[HSE06 hybrid DFT] Al8 Co1 Cu4 Rh3 (Imm2, No. 44): near-Fermi-level density of states (DOS, window half-width ≈ 0.4 eV) = 0.080 states/eV per atom